DFT-r2SCAN gives tetragonal CuHgBeAlTe₄ (space group I4̄, no. 82) a modulus of elasticity in shear of 25 GPa and a Young's modulus E of 64 GPa. r2SCAN+U predicts that triclinic Nd₃Cu₂Sc(SO₄)₄(TeO₃)₄ (space group P1, no. 1) has a modulus of elasticity in shear of 27 GPa and a Young's modulus E of 70 GPa. DFT-r2SCAN gives a (011̄2)-oriented surface of sapphire (Al₂O₃) a surface energy of 1.94 J/m². When Al2O3 (R-3c) is measured, the mean surface energy is 1 J/m² (from equilibrium with liquid nickel, sessile drop). DFT-r2SCAN predicts that the tetragonal Zn₁₉S₁₈ (113) surface (space group P4̄m2, no. 115) has a surface energy of 1.24 J/m². r2SCAN+U gives monoclinic TiV₉O₁₀ (space group C2/c, no. 15) a modulus of elasticity in shear of 89 GPa and a Young's modulus E of 229 GPa. DFT-PBEsol gives trigonal Zr₈Ti₄In₄C₆Bi₃As (space group P3̄m1, no. 164) a net magnetization of 0.00 μ_B/atom. DFT-r2SCAN predicts that the (111) surface of HfAl2 (space group Fd-3m) has a surface energy of 1.63 J/m². DFT-HSE06 gives tetragonal CrNb₂SiO₁₀ (space group P4̄, no. 81) a calculated lowest direct bandgap of 2.44 eV and a calculated E_g^SOC of 2.06 eV. DFT-r2SCAN predicts that triclinic Zr₄Ta₉C₁₁ (space group P1, no. 1) has a modulus of elasticity in shear of 173 GPa and a Young's modulus E of 420 GPa. DFT-r2SCAN predicts that triclinic Cu₆IrO₈ (space group P1̄, no. 2) has a V/N of 10.8 Å^3/atom. RPBE gives the tetragonal Mg₅Rh₂Pd (001) surface (space group P4mm, no. 99) a RPBE-calculated adsorption energy E_ads for CO of -0.53 eV. DFT-r2SCAN predicts that the tetragonal NiCu₂Zn₂ (107) surface (space group I4/mmm, no. 139) (non-spin-polarized) has a surface energy of 1.51 J/m². r2SCAN+U predicts that a neutral oxygen monovacancy in orthorhombic Li₂MgMnSc₂O₆ (space group Fddd, no. 70) (O-rich) has a ΔE_f of 6.98 eV. r2SCAN+U predicts that rhombohedral YNiO₃ (space group R3̄, no. 148) has a calculated bandgap of 0.30 eV. DFT-r2SCAN predicts that Hf6MnRu5 (space group Immm) has an incompressibility of 202 GPa. DFT-HSE06 predicts that rhombohedral Sc₂Se₃ (space group R3̄m, no. 166) has a calculated bandgap of 2.02 eV. When Sc2Se3 (Fddd) is measured, the band gap is 2.13 eV.